{"compound": "Rb4Au2HCl", "space_group": "P2/m", "method": "HISS", "Debye temperature from elastic constants [K]": 117.5}
{"compound": "calcium scandium selenide CaScSe2", "space_group": "P4/mmm, No. 123", "method": "PBEsol", "Debye temperature from elastic constants [K]": 366.8}